rSCAN run on Hf2ZrW3N6 (space group P3) (remark: doubtful: it includes the strain energy of another functional's geometry) finished: energy of formation = -1.20 eV/atom